DFT results

With Boltzmann equation in r²SCAN+U, we obtain for Zn2FeF6 (space group C2/m) (temperature: 300) (remark: without scattering by spins) a directionally averaged κL at 300 K (BTE, r2SCAN+U) of 4.49 W/mK, a lattice thermal conductivity along the least conductive direction at 300 K (r2SCAN+U) of 2.46 W/mK and a κL,max/κL,min (r2SCAN+U, 300 K) of 2.8.

With Boltzmann equation in r²SCAN+U, we obtain for NaCuO2 (space group Cmcm) (temperature: 300) a directionally averaged κL at 300 K (BTE, r2SCAN+U) of 8.18 W/mK, a lattice thermal conductivity along the least conductive direction at 300 K (r2SCAN+U) of 3.65 W/mK, a κL,max/κL,min (r2SCAN+U, 300 K) of 4.5, a mean relative phonon linewidth at 300 K (r2SCAN+U) of 2.7 % and a coherence fraction κC/κL at 300 K (r2SCAN+U, BTE) of 5.18 %.

With Boltzmann equation in r²SCAN+U, we obtain for Ni3MnO4 (space group Pm-3m) (temperature: 300, grain: 20) (remark: without scattering by spins) a directionally averaged κL at 300 K (BTE, r2SCAN+U) of 27.77 W/mK, a minimum over directions of the lattice thermal conductivity κl at 300 K from Boltzmann transport using r2SCAN with a Hubbard U correction of 27.77 W/mK, a κ_lat anisotropy ratio (max/min) at 300 K from BTE calculations using r2SCAN with a Hubbard U correction of 1.00 and an orientationally averaged lattice contribution to the thermal conductivity for a crystallite size of 20 nm at 300 K (DFT+U, r2SCAN functional) of 7.3 W/mK.

Calculations on CuBeO2 (space group P4_2/mmc) (temperature: 300, grain: 20) with Boltzmann equation in r²SCAN+U (remark: without scattering by spins) yield a directionally averaged κL at 300 K (BTE, r2SCAN+U) of 71.10 W/mK, a minimum over directions of the lattice thermal conductivity κl at 300 K from Boltzmann transport using r2SCAN with a Hubbard U correction of 44.62 W/mK, a κ_lat anisotropy ratio (max/min) at 300 K from BTE calculations using r2SCAN with a Hubbard U correction of 1.89 and an orientationally averaged lattice contribution to the thermal conductivity for a crystallite size of 20 nm at 300 K (DFT+U, r2SCAN functional) of 18.9 W/mK.